[r2SCAN] cubic Hf15ZrO32 (space group #229): magnetic moment = 0.00 μB per atom
[r2SCAN+rVV10] rutile magnesium difluoride: magnetic moment = 0.00 μB per atom
[r2SCAN] Ba2CdSe3 (space group Pnma): magnetic moment = 0.00 μB per atom
[r2SCAN+rVV10] orthorhombic LiYbSb (space group #62): magnetic moment = 0.00 μB per atom
[HSE06] orthorhombic AgMgInSe3 (space group #20): magnetic moment = 0.00 μB per atom
[r2SCAN] BaGa2O4 (space group P63): magnetic moment = 0.00 μB per atom
[r2SCAN+rVV10] L10 PdZn (space group #123): magnetic moment = 0.00 μB per atom
[r2SCAN] orthorhombic Sr2Cu5Al5 (space group #65): magnetic moment = 0.00 μB per atom